DFT results

Formula	Space group	System	Functional	Remark	Surface energy [J/m²]
L12 AgCu3	Pm-3m	(111) surface, 8.6 Å film	HSE06	doubtful: it includes the strain energy of another functional's geometry	1.05
KTlCdSnTe4	I222, No. 23	(010)-oriented surface, 4.2 Å film	HISS	doubtful: it includes the strain energy of another functional's geometry	0.18
NbW2Mo	F-43m, No. 216	(110)-oriented surface, 9.0 Å film	MACE-MPA-0 (machine-learned potential)	-	2.92
Ti4Ru5Ga	P4/mmm	(110) surface, 4.3 Å film	HSE06	doubtful: it includes the strain energy of another functional's geometry	2.76
Zr2Ti2C3	C2/m, No. 12	(001)-oriented surface, 15.8 Å film	HSE06	doubtful: it includes the strain energy of another functional's geometry	2.22
Ti5AlSn2	I4/mcm	(100) surface, 10.5 Å film	LDA	doubtful: it includes the strain energy of another functional's geometry	1.98
TiTe4	P4/mcc	(110) surface, 9.1 Å film	PBEsol	-	0.22
CaAu2GaGe	P4/nmm	(100) surface, 4.3 Å film	HSE06	doubtful: it includes the strain energy of another functional's geometry	0.75
BaPt2GeBi	P2_1/m, No. 11	(100)-oriented surface, 9.5 Å film	SCAN+rVV10	doubtful: it includes the strain energy of another functional's geometry	0.80
Y5Ru4Ga	P4/mmm, No. 123	(101)-oriented surface, 13.3 Å film	PET-OMAD-S (machine-learned potential)	-	1.75
YScIr	Pnma, No. 62	(001)-oriented surface, 17.1 Å film	r2SCAN+rVV10	doubtful: it includes the strain energy of another functional's geometry	1.37
SrMg4Ag2	P4_2/mnm, No. 136	(001)-oriented surface, 11.4 Å film	r2SCAN	-	0.83